Calculated properties

ErNiGa4 (Cmcm) by DFT-r2SCAN -> width of hyperbolic range 0.00 eV, mean interband ε2 from 800 to 2500 nm 43
Sr6CaMg5 (Cmmm) by DFT-r2SCAN -> width of hyperbolic range 0.00 eV, mean interband ε2 from 800 to 2500 nm 25
Au3GaBi2 (Imm2) by DFT-r2SCAN -> width of hyperbolic range 0.00 eV, mean interband ε2 from 800 to 2500 nm 56
Pt5Sn (C2/m) by DFT-r2SCAN -> width of hyperbolic range 0.00 eV, mean interband ε2 from 800 to 2500 nm 55
Sc5O7 (C2/m) by DFT-r2SCAN -> width of hyperbolic range 0.26 eV, mean interband ε2 from 800 to 2500 nm 4.3
BaCu3Zn2 (Cmcm) by DFT-r2SCAN -> width of hyperbolic range 0.00 eV, mean interband ε2 from 800 to 2500 nm 49
Y3RuZn8 (R3m) by DFT-r2SCAN -> width of hyperbolic range 0.00 eV, mean interband ε2 from 800 to 2500 nm 43
Mg8PdBi2 (C2/m) by DFT-r2SCAN -> width of hyperbolic range 0.00 eV, mean interband ε2 from 800 to 2500 nm 35
Ba2Pd (P63mc) by r²SCAN+rVV10 -> width of hyperbolic range 0.00 eV, mean interband ε2 from 800 to 2500 nm 22
TmCuAl (P-62m) by DFT-r2SCAN -> width of hyperbolic range 0.00 eV, mean interband ε2 from 800 to 2500 nm 32
Ni3PdAl4 (P4/mmm) by DFT-r2SCAN -> width of hyperbolic range 0.00 eV, mean interband ε2 from 800 to 2500 nm 4.8
Ti4PdZn5 (P4/mmm) by DFT-r2SCAN -> width of hyperbolic range 0.00 eV, mean interband ε2 from 800 to 2500 nm 41